Task: estimate the HSE result for a fluorine–vacancy defect pair (F(O)–V(O)) in m-HfO2 (charge -2, spin 1/2, on the O site with 4 Hf at a mean 2.20 Å and the O site with 3 Hf at a mean 2.08 Å, about C1 symmetry, nucleus: O with 3 Hf at 2.02 to 2.11 Å, 3.63 Å from the atom with the most spin).
Answer: ¹⁷O isotropic hyperfine coupling constant -7.42 MHz, anisotropic ¹⁷O hyperfine coupling constant b (A∥ = a + 2b) -1.95 MHz, ¹⁷O C_Q 1.07 MHz, asymmetry parameter η 0.70, spin-up minus spin-down electron count in the atom's Voronoi cell 0.043 electrons and spin-up minus spin-down s occupation in the atom's PAW sphere 0.001 electrons

Task: estimate the scalar-relativistic PBE0 result for a neutral Nb atom interacting with a neutral La atom in vacuum (lowest-lying state found, central collision (b = 0), energy in the centre-of-mass frame) (remark: not checked against measurements).
Answer: classical turning point at 1 eV 1.864 Å, classical turning point at 3 eV 1.800 Å, classical turning point at 10 eV 1.664 Å, classical turning point at 30 eV 1.478 Å, classical turning point at 100 eV 1.221 Å and classical turning point at 300 eV 0.967 Å

Q: What does r²SCAN give for La,Si-codoped polar orthorhombic (Pca2_1) Hf0.5Zr0.5O2 with La on 6.25% and Si on 3.12% of the cation sites and compensating vacancies on 1.56% of the O sites (no applied stress, one quasirandom Zr15Hf14La2SiO63 supercell, single-domain homogeneous reversal by way of the T phase (P4_2/nmc)) (remark: not checked against measurements; includes an atom's hop to another site)?
A: The ΔE_sw (switching barrier) is 34.5 meV per formula unit, the energy of the switched state referenced to the as-built state, dopants staying on the same sites is -9.1 meV per formula unit and the spontaneous polarisation along c, taken as half the switched charge is 44.2 μC/cm².

Q: What does rev-vdW-DF2 give for the reaction Ti(CH3CH(CH3)O)* + H* → Ti* + CH3CH(CH3)OH* on N/Ti-terminated TiN(100) (remark: this method puts whole depositions too far uphill)?
A: The ΔE_rxn (species adsorbed separately) is 1.39 eV.

Q: What does RPBE on rescaled r²SCAN geometries give for interstitial oxygen diffusion in tetragonal Ti2N (P42/mnm) (remark: not checked against measurements)?
A: The activation barrier for 3D migration neglecting zero-point vibrational energy is 2.70 eV and the E_m for 3D diffusion (incl. r2SCAN ZPE) is 2.69 eV.

Q: What does B3LYP-D4/C-PCM give for the intermediate in the aqueous cleavage of the Si-C bond of Si(OH)3-CH2CH2SiH3 (a cluster model of SiC or SiCO) by acid hydrolysis with H3O⁺ (3 further explicit waters, etchant at 1 mol/L, dissociative path; at this point: with the bond broken and nothing in its place)?
A: The Si–C distance to the leaving group is 4.252 Å.

Q: What does PBEsol ΔSCF on r²SCAN+rVV10 geometries give for a C atom (in a molecule with no bond to the surface; bonded to 2 O and C) of intact adsorbed acetic acid on (0001) surface of β-Si3N4 with NH2 and NH coverages of 6.0 and 6.0 nm⁻² (adsorbate coverage of 0.67 per nm²) (remark: its lab check passed, but had no case like this; less sure, as electrons probably drifted into a level that the hole pulls down)?
A: The C 1s BE (vs. E_vac of the adsorbate-free surface, one-point calibration to experiment) is 292.76 eV.

Task: estimate the LAK ΔSCF on r²SCAN geometries result for a Ti atom (bonded to 1 F at 1.98 Å and 5 N at 1.99 to 2.13 Å; bonded to the added F; 0.4 Å into the electrode from the electrode's outer plane) at F on O's site (1.6 Å into the monoclinic HfO2(010) from the electrode's outer plane) in a stack of stack of HfO2 (monoclinic, (010) orientation) between TiN(001) electrodes with its oxygen content raised by 7.5 atoms/nm² (remark: atoms' shifts narrowly missed their lab check; one small model of the interface).
Answer: Ti 2p binding energy shift with respect to the same atom without the defect -0.27 eV

Task: estimate the ωB97M-V//ωB97X-D3(BJ) result for the ion-pair process e⁻ + ZrCl3(NSi2H6)(g) → ZrCl3⁻(g) + NSi2H6⁺(g, rearranged) + e⁻ (remark: not checked against measurements; a ground state's spin is unsure).
Answer: thermodynamic energy threshold E_thr at 0 K 8.91 eV

Task: estimate the PBE0-D3(BJ) on r²SCAN+rVV10 geometries result for the reaction Si-N + H2O → Si-OH + H-N of one molecule with one Si-N bond in amorphous Hf2Si2O5N2 network (single bond of length 1.69 Å chosen for a low saddle-point energy, nearest neighbours 3 O and 1 N for the attacked Si, 1 Si and 3 Hf for the leaving N, angles to the bond at the latter 95°, 97° and 138°) (remark: a learned potential made the glass).
Answer: theoretical E_g(Γ) before the molecule arrives 4.96 eV and theoretical supercell band gap at Γ with the unreacted molecule nearby 4.98 eV

Task: estimate the RPBE + transition-state theory with r²SCAN vibrations result for V_Al-V_Ti divacancy in tetragonal Al3Ti (I4/mmm) (Strukturbericht D0_22) (remark: the same calculation in r2SCAN missed its lab check on diffusion in compounds).
Answer: log₁₀(D_d / cm² s⁻¹) of the defect itself at 300 °C, perpendicular to the c axis -13.1

Q: What does r²SCAN give for an In atom (with a share of the trapped electrons; neighbours O at 2.10, 2.11, 2.48 and 2.49 Å; H at 1.95 Å; nearest metal In at 2.77 Å; 1.43 Å from the defect) at an O vacancy holding one H (charge -1; as H on metal; the missing O was bonded to 2 In and 1 Ga; nearest metals In at 1.4 Å, In at 2.1 Å, Ga at 2.7 Å, Ga at 3.2 Å and Zn at 3.2 Å) in amorphous InGaZnO4 with a low mass density of 5.53 g cm⁻³ (remark: not checked against measurements; a learned potential made the glass; it may ionize in a larger cell; metals trap two of the electrons, and in HSE06 such forms are almost never as stable as charge +1; without the cell's charged background, about 0.2 eV higher per unit of positive charge; with the core hole its sign may differ)?
A: The initial-state indium 1s core-electron binding energy minus its mean value in the film without defects is 0.10 eV and the In 1s binding energy shift without final-state effects, relative to the same atom in the absence of the defect is 0.28 eV.

Task: estimate the LC-ωPBE-D3(BJ)/SMD//B3LYP-D4 result for the reaction of In(OH)F(H2O)–NHIn(OH)2(H2O) (model compound for InN) with HF and the H3O⁺ ion that cleaves the In–N linkage in water (explicit solvation by 3 extra waters, 1 molar etchant in preassociated form, bond from metal to entering group formed first) (remark: this method missed its lab check; the metal has fewer neighbors than in many solids, so may react far more easily than its film; the metal may hold too few waters; ωB97M-V's barriers on metals are below measured ones; forms with a further bridge, which can be much lower, were left out).
Answer: ΔG‡(25 °C, largest rise from reactants or any earlier minimum) 82.9 kJ mol⁻¹ and log10 of the reaction rate per bond in 1/s from the Eyring equation at 25 °C with the preassociated etchant complex at 1 M -1.7

Q: What does harmonic transition-state theory on r²SCAN+rVV10//rev-vdW-DF2 give for SiH2N(CH3)2* dissociation into N(CH3)2* + SiH2* on the silicon-terminated (210) surface of HfSi (b < c < a setting) (remark: the same calculation in rev-vdW-DF2 missed its lab check on barriers)?
A: The base-10 logarithm of the forward reaction rate constant in s⁻¹ at 200 °C is 3.2, the base-10 logarithm of the forward reaction rate constant in s⁻¹ at 300 °C is 5.1, the base-10 logarithm of the forward reaction rate constant in s⁻¹ at 400 °C is 6.4 and the log10 of the reverse rate constant in s⁻¹ at 300 °C, per site at unit coverages is 7.8.

Task: estimate the transition-state theory on rev-vdW-DF2//r²SCAN+rVV10 result for the reaction Al(CH3)3(g) + H* → Al(CH3)2* + CH4(g) (exchange with a surface group; the molecule's C atom bonds to the surface group's H atom, and the rest of the molecule stays on the surface) at a surface N atom on H-covered GaN(000-1) (H on three top atoms in four, 1.05 nm² cell) (remark: not checked against measurements).
Answer: log10 of the reaction rate per free site in s⁻¹ from the gas at 1 Torr and 700 °C 3.1, log10 of the reaction rate per free site in s⁻¹ from the gas at 1 Torr and 900 °C 2.5, log10 of the reaction rate per free site in s⁻¹ from the gas at 1 Torr and 1100 °C 2.1, lg(k/s⁻¹), adsorbed state → TS, at 700 °C 7.1, lg(k/s⁻¹), adsorbed state → TS, at 900 °C 8.2 and lg(k/s⁻¹), adsorbed state → TS, at 1100 °C 9.0

Task: estimate the PBE0-D3(BJ)//ωB97X-D3(BJ) result for the gas-phase dissociative ionization e⁻ + MeN=CH2 → CH2NCH2 + H⁺ + 2 e⁻ (parent molecule: N-methylmethanimine).
Answer: thermodynamic energy threshold E_thr at 0 K 17.17 eV